Computed values

N on the B site next to an interstitial H atom in h-boron nitride (P63/mmc) (at the measured lattice, charge -2, spin 1/2, about C1 symmetry, nucleus: B with 4 N at 1.48 to 1.51 Å, 1.5 Å from the atom with the most spin) was studied in r2SCAN on HSE06 geometries (remark: in a test radical the isotropic part was over 25% off the all-electron value), where its isotropic ¹¹B hyperfine coupling a equals -14.6 MHz and its axial ¹¹B hyperfine coupling b (A∥ = a + 2b) equals 2.25 MHz.